DFT results

Compound	Symmetry	System	experiment	Functional	Theoretical band gap [eV]
chalcopyrite CuGaTe2	I-42d	+0.5% uniaxial strain along [110]	unstrained CuGaTe2 (chalcopyrite, I-42d): band gap 1.23 eV	B1WC	1.22